First-principles data

PbSnO₃ in Amm2, +2.25% biaxial strain in the (010) plane; PBEsol; strain-induced change in total energy: 9.406 meV/atom; average in-plane stress (σ_xx + σ_yy)/2 (tensile > 0): 4.944 GPa